Computed values

BaFe2TiO6 [R3], with the lattice vectors of BaFe2HfO6 | DFT-PBEsol | largest local magnetic moment (spin contribution): 3.669 Bohr magnetons
Bi4CrAl7O18 [P2] | PBE+U | largest local magnetic moment (spin contribution): 2.920 Bohr magnetons
PbFe2F8 [I422] | DFT-r2SCAN | largest local magnetic moment (spin contribution): 4.260 Bohr magnetons
cubic Mo4GaSe8, +1.6% biaxial strain parallel to (001), zero out-of-plane strain | DFT (LDA) (remark: doubtful: the smearing may have much effect on the result) | largest local magnetic moment (spin contribution): 0.017 Bohr magnetons